{"formula": "amorphous phase of In-Ga-Zn-O with 10:1:1 cation stoichiometry", "case": "O atom (bonded to 4 In at 2.12 to 2.48 Å), quenched structure 6, no defects", "xc": "r²SCAN", "remark": "such values missed their lab check; a learned potential made the glass", "¹⁷O quadrupole coupling constant (C_Q) [MHz]": 2.73, "electric-field-gradient (EFG) asymmetry η": 0.24}